Simulation summary

tetragonal Cu2BeO4 (#141) | r²SCAN+U | net magnetization 0.00 Bohr magnetons per atom